Computed values

Crystal	Symmetry	Case	Theory	Density of states within about 0.2 eV of the Fermi level [states/eV per atom]
IrRh3	Pm-3m	(1 1 1) face, thickness t = 6.6 Å	r2SCAN+SOC	1.567